La<sub>2</sub>NiAl [R3m]; r²SCAN; unscreened free-electron (Drude) plasma energy: 3.28 eV; minimum unscreened plasma energy over polarizations: 3.20 eV; lowest bulk plasmon energy: 12.15 eV; plasmonic quality factor −ε<sub>1</sub>/ε<sub>2</sub> at 633 nm: 0.10; solar absorptance at zero transmittance: 39 %; luminous transmittance T<sub>lum</sub> for a 10 nm thin film: 19 %
Na<sub>2</sub>Rh<sub>2</sub>SnO<sub>6</sub> [C2/m]; r²SCAN; number of electrons in occupied 4d states per Rh atom: 7.3; occupied Rh 4d band centre relative to the VBM: -2.02 eV; number of electrons in occupied 5s states per Sn atom: 0.7; occupied Sn 5s band centre relative to the VBM: -6.78 eV; number of electrons in occupied 5p states per Sn atom: 0.8; occupied Sn 5p band centre relative to the VBM: -5.41 eV
Li2PbSnI6 [R3]; r2SCAN+rVV10; number of electrons in occupied 6s states per Pb atom: 2.0; occupied Pb 6s band centre relative to the VBM: -7.41 eV; number of electrons in occupied 6p states per Pb atom: 1.6; number of electrons in occupied 5s states per Sn atom: 2.0; occupied Sn 5s band centre relative to the VBM: -5.41 eV; number of electrons in occupied 5p states per Sn atom: 1.7
BaZnV2O7 [P21/c]; r²SCAN; bulk modulus K: 52 GPa